Simulation summary

At the r2SCAN+rVV10 level, the Ru(10-10) surface carrying 13.1 adsorbed sulfur atoms per nm², with no termination before adsorption (A = 0.92 nm² per surface cell) (remark: a rebuilt layer, which a real surface needn't reach; from a provisional projection; r2SCAN+rVV10's magnetism here may be an artefact) shows a mean S-Ru ICOHP (added S bonded to 3 Ru) of -3.24 eV and a mean S-Ru bond order ICOBI (added S bonded to 3 Ru) of 0.55.